First-principles data

Calculations on NiPdPtTe$_{6}$ in P312, trigonal with HSEsol (remark: doubtful: it includes the strain energy of another functional's geometry) yield an alloy formation enthalpy from the P$\bar{3}$1m parent compounds Pd$_{2}$NiTe$_{6}$ and Pt$_{2}$NiTe$_{6}$ of 1.790 meV per atom.